## ordered In0.0625Ga0.9375As (P3m1)
HSE06 results
calculated fundamental gap including spin–orbit effects: 1.09 eV

## Cu2 O4 Sr1 (P4/mnc)
r2SCAN+U results
calculated direct band gap: 1.96 eV

## Cu2 O2 Sr1 (I41/amd)
r2SCAN results
vertical energy spacing from the valence band edge to the next band below: 0.00 eV

## Mg32TeSe25S6 (P-6m2)
PBEsol results
magnetization M: 0.00 μ_B/atom

## Ca1 Cs2 Si1 Te4 (I-42m), (110) slab
r2SCAN+rVV10 results
remark: about 2.1 eV more on a face of like energy
semilocal ionisation potential IP = E_vac − E_V: 3.45 eV
electron affinity χ from a semilocal functional: 1.47 eV

## F8 Na1 O4 Rb4 V1 W1 (Pmm2)
r2SCAN+rVV10 results
mean atomic volume: 15.9 Å³/atom

## Cd1 F1 P1 Sr1 (P4/nmm)
r2SCAN+rVV10 results
E_f: -2.04 eV per atom

## O3 Sb1 Sc1 (R3m)
r2SCAN results
mean atomic volume: 14.8 Å³/atom

## V3O7 (C2), (001) surface
r2SCAN results
ΔE_CO* (r2SCAN): -0.14 eV

## Hf1 Si1 Zr1 (P4/mbm)
r2SCAN results
mean atomic volume: 19.0 Å³/atom

## Ce6 Nb1 O12 (R-3)
r2SCAN results
bulk elastic modulus: 146 GPa

## Pd3 Rb2 S4 (Fmmm)
r2SCAN results
shear modulus μ: 11 GPa
Young's modulus E: 28 GPa

## Co1 Ge1 Zr1 (Pnma), (101) slab
r2SCAN results
surface energy per unit area: 1.72 J/m²

## B1 La32 Te23 (I-4), (101) slab
r2SCAN+rVV10 results
surface energy per unit area: 1.00 J/m²

## RbSc3Ti3N7 (R3m)
r2SCAN results
E_f: -1.79 eV per atom

## ordered Ta0.5Nb0.5 (Cmmm)
r2SCAN results
calculated band-gap energy: 0.00 eV

## ordered KIn0.5Ga0.5S2 (C2/c)
r2SCAN results
density: 3.04 g/cm^3
energy above the lowest-energy combination of other phases: 1 meV atom⁻¹
cohesive energy of the solid: 3.55 eV per atom

## Bi1 Ge1 I1 Te2 (R3m)
r2SCAN+D4 results
mean atomic volume: 33.9 Å³/atom

## Bi2 Cl1 K1 O1 S2 (P4/nmm)
r2SCAN+rVV10 results
E_f: -1.17 eV per atom

## As1 Si1 Zr1 (P4/nmm)
r2SCAN results
mean atomic volume: 18.2 Å³/atom

## GeSiO4 (C2)
r2SCAN results
bulk elastic modulus: 37 GPa

## O4 Sb1 Sc1 (I41/a)
r2SCAN+rVV10 results
m*_DOS,e: 0.49 m_0
hole density-of-states effective mass: 1.78 m_0
closest approach in energy of the next band to the lowest conduction band in the vicinity of the CBM: 0.95 eV
lightest principal electron mass: 0.44 m_0
m*_e along the heaviest axis: 0.54 m_0
magnitude of the exchange splitting of the conduction band edge: 0.00 eV

## Ga1 S4 Y5 (I4/m), (110) slab
r2SCAN results
electron work function: 2.29 eV

## Co1 Ga3 Nb6 (Amm2)
r2SCAN results
magnetization M: 0.00 μ_B/atom